r2SCAN+rVV10 with HSE06 band edges run on BiVO4(001) (Pbcn)/PtS(110) (P4_2/mmc) (remark: this method missed its lab check) finished: conduction band offset Ec(film) − Ec(substrate) = -0.05 eV
r2SCAN run on cubic Ni4N finished: 3d-projected local density of states at the Fermi level per eV per nickel atom = 0.93, 2p-projected local density of states at the Fermi level per eV per nitrogen atom = 0.43